activated complex in the gas-phase protolytic reaction between NbF5 and CH3SH that yields Nb(CH3S)F4 and HF, along the singlet reaction coordinate | ωB97X-D3(BJ) | absolute frequency of the imaginary mode: 635 cm⁻¹ | Hirshfeld charge of the first reactant fragment: -0.09 e
transition state of the gas-phase oxygen transfer Ir(C2H4)(acac) + N2O → IrO(C2H4)(acac) + N2, triplet path; acac: acetylacetonate | ωB97X-D3(BJ) | absolute frequency of the imaginary mode: 586 cm⁻¹ | bond length d_Ir–N of the additional bond between the two reacting species: 2.07 angstrom | MBO(Ir–N) for the additional bond between reactants 1 and 2: 0.52 | Hirshfeld charge of the first reactant fragment: 0.26 e | α minus β electron population on the first reactant's atoms: 0.89